formula & case & theory & remark & quadrupole coupling C_Q of ¹⁷O [MHz] \\
\hline
non-crystalline InGaZnO$_4$ & O atom (bonded to 1 In, 1 Ga and 2 Zn; 3.16 Å from the defect) at an O vacancy holding one H (charge -1; as H on metal; the missing O was bonded to 1 In and 2 Zn; nearest metals Zn at 1.9 Å, In at 2.2 Å, Zn at 2.4 Å, Ga at 3.0 Å and Zn at 3.5 Å) & HSE06 on r2SCAN geometries & such values missed their lab check; a learned potential made the glass; metals trap two of the electrons, and in HSE06 such forms are almost never as stable as charge +1 & -2.80 \\